Compound & System & Theory & Result \\
\hline
the first transition state in the aqueous oxidation of the Ge-Ge bond of Ge(GeH3)2F-GeH3 (a cluster model of germanium) by H2O2 & 3 further explicit waters, etchant at 1 mol/L, multistep oxidation; at this point: Ge-O forms and 2 H transfers & ωB97M-V/SMD//B3LYP-D4 & Ge-Ge Wiberg bond order (bond to the leaving group) 0.96; intrinsic atomic orbital charge on the central Ge 0.50 e; intrinsic atomic orbital charge on the leaving Ge 0.27 e; Ge-O Wiberg bond order (forming bond) 0.32 \\
intermediate in the aqueous oxidation of the Ge-Ge bond of Ge(GeH3)(OH)2-GeH3 (a cluster model of germanium) by HOCl & 3 further explicit waters, etchant at 1 mol/L, multistep oxidation; at this point: adduct & ωB97M-V/SMD//B3LYP-D4 & Ge-Ge Wiberg bond order (bond to the leaving group) 0.93; intrinsic atomic orbital charge on the central Ge 0.88 e; intrinsic atomic orbital charge on the leaving Ge 0.30 e \\
intermediate in the aqueous oxidation of the Ge-Ge bond of Ge(GeH3)F2-GeH3 (a cluster model of germanium) by H2O2 & 3 further explicit waters, etchant at 1 mol/L, multistep oxidation; at this point: adduct & ωB97M-V/SMD//B3LYP-D4 & Ge-Ge Wiberg bond order (bond to the leaving group) 0.93; intrinsic atomic orbital charge on the central Ge 0.95 e; intrinsic atomic orbital charge on the leaving Ge 0.28 e; Ge-O Wiberg bond order (new bond) 0.60 \\
second transition state in the aqueous cleavage of the Ge-Ge bond of Ge(OH)3-GeH3 (a cluster model of germanium) by water & 3 further explicit waters, in pure water, associative path; at this point: Ge-Ge breaks & ωB97M-V/SMD//B3LYP-D4 & Ge-Ge Wiberg bond order (bond to the leaving group) 0.09; intrinsic atomic orbital charge on the central Ge 1.76 e; intrinsic atomic orbital charge on the leaving Ge -0.40 e \\